crystal, system, theory, remark, "C 1s binding energy plus the adsorbate-free surface's work function, minus the 1s binding energy of C bonded to 3 H and N in gas-phase Ta(NMe2)5 [eV]", "initial-state part of the C 1s shift (relative to C bonded to 3 H and N in gaseous Ta(NMe2)5, after adding the adsorbate-free surface's work function) [eV]", "final-state (screening) part of the C 1s shift (relative to C bonded to 3 H and N in gaseous Ta(NMe2)5, after adding the adsorbate-free surface's work function) [eV]"
"p(2×1)-O/Mo(110) (0.5 ML, threefold hollow)", "C atom (in C2H6N; bonded to 3 H and N; C-N 1.47 Å) of reacted Ta(NMe2)5 (split into C8H24N4Ta (on Mo and O) and C2H6N (on Mo)), coverage 0.89 per nm²", r²SCAN ΔSCF on r²SCAN+rVV10 geometries, not checked against measurements; other products may be lower, -0.26, 1.72, -1.98